First-principles data

| Crystal | Space group | System | Method | Remark | Electron affinity [eV] | experimental value |
|---|---|---|---|---|---|---|
| tungsten ditelluride | - | point defect Mo_W in a sheet, substitution level 1/12 | GGA-PBE | - | 3.50 | - |
| ordered Ge0.25Si0.75(100) surface | Fmm2 | film thickness: 11.7 Å, termination: H | GGA-PBEsol | - | 3.77 | - |
| ordered In0.4Al0.6P0.8As0.2(11-20) surface | R3m | 6.0 Å thin film | GGA-PBEsol | - | 4.95 | - |
| antifluorite lithium oxide(311) surface | - | 12.6 Å thin film | HSE06@PBE | - | 1.41 | - |
| Al2O3 | R-3 | (11-20) surface, 9.6 Å film | HSE06@PBE | - | 3.19 | Al2O3 (phase not stated): electron affinity = 1.92 eV |
| SnPtSe4 | P2/m | 2D slab, 1-layer | WC | - | 4.60 | - |
| ordered Ga0.5Al0.5P(11-20) surface | R3m | 3.9 Å thin film | HSE06@PBE | - | 3.46 | - |
| CuAlO2 | Pna21 | (100) surface, 5.2 Å film | PBEsol+U | - | 3.80 | - |
| Hg3S2Se(100) surface | I-4m2 | 8.4 Å thin film | GGA-PBEsol | - | 4.81 | - |
| ordered PdTe0.5Se1.5 | P21 | 2D slab, 2-layer | optB88-vdW | doubtful | 4.35 | - |
| ordered LiTa0.5Nb0.5O3(11-20) surface | R-3 | 7.7 Å thin film | vdW-DF-C09 | - | 4.12 | - |
| tetragonal silicon disulfide(110) surface | I-42d | 14.0 Å thin film | HSE06@PBE | - | 3.94 | - |